Computed values

Crystal	Symmetry	Case	Functional	Remark	Result
orthorhombic V₃Ru₄Ge	Pmmm	-	r2SCAN meta-GGA	-	net magnetic moment μ 0.28 Bohr magnetons per atom
orthorhombic Sr₂Pd₂Zn	Immm	-	r2SCAN meta-GGA	-	real part ε1 of the complex permittivity for 633 nm light -3.1; imaginary dielectric function ε2(633 nm) 8.5
cubic Ba₂InHfO₆	Fm3̄m	-	r2SCAN meta-GGA	-	net magnetic moment μ 0.10 Bohr magnetons per atom
Zr2Mn2C3	C2/m	-	r2SCAN + SOC	-	MAE per unit volume 0.40 MJ/m³; E_MCA 0.11 meV per magnetic atom
NaSm2US6	R3	-	HSE06 hybrid DFT	4f levels left out	theoretical minimum vertical gap between the valence and conduction bands 2.86 eV
orthorhombic Mg₅Sn₆	Immm	-	r2SCAN meta-GGA	-	dNN(Mg–Sn) 3.01 Å; closest Sn–Sn contact distance 3.12 Å
tetragonal HfPt₅Sb	P4/mmm	-	r2SCAN meta-GGA	-	ε2^inter(3 eV) 17; ε2^inter(5 eV) 9.6
orthorhombic La₂Pd₃Al₉	Cmcm	-	r2SCAN meta-GGA	-	dNN(Pd–Al) 2.63 Å; dNN(La–Al) 3.11 Å
rhombohedral Rb₂NpW₃O₁₂	R3̄m	-	r2SCAN+U	-	energy above the hull (EAH) 51 meV/atom; ρ_calc 6.51 g cm⁻³
orthorhombic AgRhSnS₄	Imma	Mössbauer hyperfine parameters of 119Sn	r2SCAN meta-GGA	-	δ(Sn) relative to CaSnO₃ or SnO₂ 1.47 mm/s; quadrupolar splitting for Sn 0.62 mm/s; EFG tensor eigenvalue Vzz for Sn -7.32 ×10²¹ V/m²; Sn quadrupolar asymmetry parameter ηQ 0.37
rhombohedral TlAg(BF₄)₂	R3̄	-	r2SCAN + SOC	-	SOC-induced valence-band spin splitting 0.00 meV; spin-splitting parameter α of the valence band 0.00 eV Å; spin splitting ΔCB 0.00 meV; linear spin-splitting coefficient of the conduction band 0.00 eV Å
orthorhombic Gd₂HfO₅	Cmcm	-	r2SCAN meta-GGA	-	electron DOS mass mde 0.59 m_e; Nc at room temperature 1.1e+19 per cm³; energy offset of the next same-spin conduction band 0.70 eV; hole eff. mass 2.4 m_e; m*_DOS,h 3.7 m_e; valence band effective density of states Nv at room temperature 1.8e+20 per cm³
orthorhombic Mn₅Rh₆In	Immm	-	r2SCAN meta-GGA	-	ΔHf -0.45 eV/atom
monoclinic LiGa₂SbO₆	C2/c	-	r2SCAN meta-GGA	-	ΔHf -1.94 eV/atom
hexagonal YPtZn	P6̄2m	-	r2SCAN meta-GGA	metallic, and in good metals electrons carry most of the heat	B/G 3.35; longitudinal sound velocity 3.97 km/s; sound velocity vT (shear mode) 1.83 km/s; average speed of sound 2.06 km/s; Debye temperature 228 K; amorphous limit of the lattice thermal conductivity 0.59 W/(m·K)
monoclinic Sr₂MgReO₆	C2/m	-	r2SCAN meta-GGA	-	magnitude of the Re spin magnetic moment with spin-orbit coupling 0.44 Bohr magnetons; total spin magnetic moment with spin-orbit coupling 0.96 μB per formula unit